Computed values

TaNbO5 (space group C2/m, monoclinic) by GGA-PBE (remark: doubtful: it includes the strain energy of another functional's geometry) => excess enthalpy over a mechanical mixture of Cmmm Ta2O5 and Cmmm Nb2O5 -0.287 meV atom⁻¹